DFT results

* film of HfO2(010) [Pbca] on trigonal SiO2(10-10): r2SCAN+rVV10 with HSE06 band edges VBM of HfO2 relative to SiO2 0.515 eV, CBM of HfO2 relative to SiO2 -1.34 eV
* film of monoclinic SrGa4O7(001) on orthorhombic Ag2SiO3(001): r2SCAN+rVV10 with HSE06 band edges VBM of SrGa4O7 relative to Ag2SiO3 -1.07 eV, CBM of SrGa4O7 relative to Ag2SiO3 1.28 eV
* Fm-3m Au(100) on Im-3 IrP3(100): r2SCAN+rVV10 (remark: this method failed a lab check: work of separation) separation work 1.77 J/m²
* NaTaxSb1−xO3 (x = 0.5)/PbTiO3 heterostructure on LSAT(001): a dielectric-dependent hybrid + SOC VBM of NaTa0.5Sb0.5O3 relative to PbTiO3 -1.94 eV, calculated energy gap of NaTa0.5Sb0.5O3 5.50 eV, calculated energy gap of PbTiO3 2.30 eV
* Mo2Ni3P (P63/mmc): r2SCAN (remark: the magnetic order is undecided) largest local moment 0.39 μ_B, μ_0M_s 0.20 T, magnitude of the spin polarization at the Fermi level 35 %, lowest energy among non-FM spin configurations, referenced to FM 1 meV per magnetic atom
* orthorhombic ZrPtGe(001) with a cubic HfN(100) overlayer: r2SCAN+rVV10 separation work 2.61 J/m², closest atomic contact across the interface 2.14 Å, ΔΦ (HfN relative to ZrPtGe) -2.49 eV
* trigonal BaMg2Bi2(0001) with a cubic Na2Se(111) overlayer, coincidence cell 2: r2SCAN+rVV10 separation work 0.554 J/m², closest atomic contact across the interface 2.59 Å, interfacial dipole -1.39 eV
* P42/mnm SnO2(110) on Pm-3m TlBr(110): r2SCAN+rVV10 separation work 0.807 J/m², closest atomic contact across the interface 2.38 Å, interfacial dipole 1.31 eV
* P63/mmc Ti2AlC(0001) on Pnma MoO3(100): r2SCAN+rVV10 closest atomic contact across the interface 1.95 Å, interfacial dipole -1.69 eV
* Fd-3m LaPt2(100) on Fm-3m CaO(100): r2SCAN+rVV10 (remark: this method failed a lab check: work of separation) separation work 1.00 J/m²
* film of trigonal MgCl2(0001) on monoclinic MnPS3(001): r2SCAN+rVV10 with HSE06 band edges VBM of MgCl2 relative to MnPS3 -2.23 eV, CBM of MgCl2 relative to MnPS3 1.79 eV
* fcc Ni(100) on a monoclinic ScTaO4(010) substrate: r2SCAN+rVV10 with HSE06 band edges (remark: this method failed a lab check: a barrier's change between two metals on one substrate) Schottky barrier Φ_n 1.62 eV, Schottky barrier Φ_p 4.17 eV
* I4/mcm Ta2Si(101) on Fm-3m Mg2Ge(111): r2SCAN+rVV10 (remark: this method failed a lab check: work of separation) separation work 2.06 J/m²
* Fm-3m SrF2(111) on Pnma LaAsTe(100): r2SCAN+rVV10 separation work 0.443 J/m², closest atomic contact across the interface 2.60 Å, interfacial dipole -0.334 eV
* tetragonal Sr3Ti2O7(001) with a cubic LiBr(100) overlayer: r2SCAN+rVV10 separation work 0.915 J/m², closest atomic contact across the interface 2.02 Å, interfacial dipole 3.07 eV
* cubic NaBr(100) with an orthorhombic AuSn4(010) overlayer: r2SCAN+rVV10 (remark: this method failed a lab check: work of separation) separation work 0.273 J/m²
* Th6In2O (Fm-3m): r2SCAN largest local moment 0.02 μ_B, μ_0M_s 0.03 T, magnitude of the spin polarization at the Fermi level 3 %
* amorphous AlLaO3 on GaN: r2SCAN with hybrid band edges (remark: a learned potential made the glass) valence band offset (barrier for holes) 0.904 eV
* rhombohedral AgScO2(01-12) with a cubic SrTiO3(110) overlayer: r2SCAN+rVV10 separation work 1.27 J/m², closest atomic contact across the interface 1.83 Å, interfacial dipole 0.254 eV
* Fm-3m LaS(100) on Pm-3m Pd3Sn(100), fit 2: r2SCAN+rVV10 separation work 2.71 J/m², closest atomic contact across the interface 3.00 Å, ΔΦ (LaS relative to Pd3Sn) -2.86 eV
* hexagonal AlN(0001)B with a rhombohedral Ti5Al2C3(0001) overlayer, coincidence cell 2: r2SCAN+rVV10 (remark: this method failed a lab check: work of separation) separation work 4.84 J/m²
* Hf3TaO (Pm-3m): r2SCAN volume 17.5 Å3/atom
* B2 CoAl (Pm-3m): r2SCAN volume 11.4 Å3/atom
* film of cubic RbF(100) on zircon-type TaBO4(110): r2SCAN+rVV10 with HSE06 band edges VBM of RbF relative to TaBO4 -1.05 eV, CBM of RbF relative to TaBO4 1.40 eV